DFT results

Task: estimate the PET-MAD-S 1.6 (machine-learned potential) result for HfSiC2 (space group R3m) (remark: without LO-TO splitting).
Answer: highest zone-center phonon 808 cm-1

Task: estimate the PBE result for SrAgFeO3 (space group P2/m).
Answer: density of states within about 0.4 eV of the Fermi level 0.228 states/eV per atom, spin polarisation near the Fermi level -88.24 % and largest spin moment on one atom 2.819 μB